strained cells' levels (r²SCAN, without spin-orbit coupling) run on AgGaGeS4 (I-4) finished: deformation potential E_def of the valence band = 1.3 eV
strained cells' levels (r²SCAN, without spin-orbit coupling) run on NaNiIO6 (P312) finished: deformation potential E_def of the valence band = 0.4 eV